Within rev-vdW-DF2, the reaction AlH(CH3)2* → Al(CH3)2* + H* on Al-terminated Al3Ta(110) precovered with 17.9 Ta per nm² (1.4 nm² cell) is found to have a stretched Al-H bond length in the TS geometry (bond breaking) of 2.07 Å, a magnitude of the imaginary vibrational wavenumber at the saddle point, slab kept rigid of 345 1/cm, a net atomic Bader charges summed over the adsorbate in the transition state of -0.55 e and a ZPE correction to the forward barrier of -0.04 eV.